Compound	System	Method	Remark	Result
an isolated pair of neutral Lu and Bi atoms	lowest electronic state found, positive if the Bi end is positive	scalar-relativistic r2SCAN	-	dipole moment at R = 1 Å -5.25 D; dipole moment at R = 1.1 Å -5.33 D; dipole moment at R = 1.2 Å -2.32 D; dipole moment at R = 1.3 Å -2.58 D; dipole moment at R = 1.4 Å -2.58 D; dipole moment at R = 1.5 Å -0.91 D
AlEt3 adsorbed on hydroxylated rutile SnO2(110), with 4.7 terminal OH and 4.7 bridging OH per nm²	coverage 0.78 per nm², intact	r2SCAN+rVV10	the gap nearly closes, so it's sensitive to the cell and method; at best metastable, as a reacted form is lower in r2SCAN+rVV10	shortest bond from adsorbate Al to surface O 1.90 angstrom; maximum change in Al–C bond length upon adsorption 0.041 angstrom